Computed values

Crystal & Space group & Functional & Result \\
\hline
ordered Mg0.5Zn0.5Ag & Fm-3m & DFT-r2SCAN & heat of formation -0.1 eV per atom \\
ScOsP & Ima2 & DFT-HSE06 & calculated electronic band gap 0.0 eV \\
Ba2MgAsP & C2/m & derived from a search for surface states (r2SCAN) & semilocal Eg(surface)/Eg(bulk) 98 % \\
InAlO3 & P6_3/mmc & the study of doping limits (r2SCAN, against HSE06's band edges) & n-type doping limit (E_CBM − EF) -0.65 eV; p-type doping limit above the VBM 0.76 eV \\